First-principles data

Crystal & Space group & Functional & Density of states at the Fermi level [per eV per atom] \\
\hline
TmRu$_{4}$B$_{4}$ & I4$_{1}$/acd & DFT (r2SCAN) & 0.77 \\
Ta$_{2}$NbMo$_{2}$ & C2/m & DFT (r2SCAN) & 0.74 \\
BaTiSe$_{3}$ (barium titanium selenide) & Cmc2$_{1}$ & r²SCAN+rVV10 & 0.054 \\
Mg$_{4}$AgAu$_{5}$ & P4/mmm & DFT (r2SCAN) & 0.26 \\
La$_{2}$CuGa & Pmmn & DFT (r2SCAN) & 0.59 \\
La$_{2}$RuGa & P2$_{1}$/m & DFT (r2SCAN) & 0.78 \\
Mg$_{6}$Ga$_{5}$Sn & Cmmm & DFT (r2SCAN) & 0.34 \\
Ca$_{11}$Ga$_{7}$ & Fm$\bar{3}$m & DFT (r2SCAN) & 0.48 \\
Mg$_{6}$RhGa$_{2}$ & P$\bar{6}$2m & DFT (r2SCAN) & 0.26 \\
TiPd$_{2}$Zn & Pmmn & DFT (r2SCAN) & 0.55 \\
Mg$_{2}$Pd$_{4}$Ag$_{3}$ & C2/m & DFT (r2SCAN) & 0.28 \\
MgPtCuIn & F$\bar{4}$3m & DFT (r2SCAN) & 0.28 \\